Simulation summary

V5TiSb2 (No. 115), neutral Sb on the Ti site, 32-atom cell, from the pure elements by DFT-PBEsol → formation enthalpy 2.53 eV
Ti2AlN (R3m), neutral Ti vacancy (site 1 of 2), 28-atom cell, from the pure elements by DFT-HSE06 (remark: doubtful: it includes the strain energy of another functional's geometry) → formation enthalpy 3.68 eV
Cu7Ni2 (No. 162), neutral missing Ni atom, 27-atom cell, Ni-rich by BEEF-vdW (remark: doubtful: it includes the strain energy of another functional's geometry) → formation enthalpy 0.98 eV
Sn2PbS3 (No. 2), neutral missing S atom (site 1 of 3), 36-atom cell, from the pure elements by DFT-r2SCAN → formation enthalpy 2.14 eV